Computed values

Crystal; Symmetry; System; Theory; Largest eigenvalue of the on-site force-constant matrix (all other atoms held fixed) [eV/Å²]; Second-largest eigenvalue of the single-atom Hessian (all other atoms frozen) [eV/Å²]; Smallest eigenvalue of the on-site force-constant matrix with all other atoms held fixed [eV/Å²]
α-GaN; -; Mn–Be defect pair (Mn_Ga–Beᵢ), charge +2, Cs symmetry, atom: the defect's Be, with 3 N and 5 Ga as neighbours; DFT (r2SCAN); 20.1; 17.1; 8.43
HfO₂; Pca2₁, No. 29; C–Ti defect pair (CO–TiHf), charge +2, at a 3-fold site of O, C1 symmetry, atom: the defect's C, with 2 O, 1 Ti and 1 Hf as neighbours; DFT (r2SCAN); 32.1; 16.3; 15.8